Crystal	Case	Method	Remark	Adsorption energy E_ads (negative = exothermic) [eV]
hexafluorobutadiene adsorbed on fluorinated anatase TiO2(101), with 5.2 terminal F and 5.2 bridging F per nm²	molecularly adsorbed at 0.86 per nm²	r2SCAN+rVV10	not checked against measurements; the gap nearly closes, so it's sensitive to the cell and method	-0.45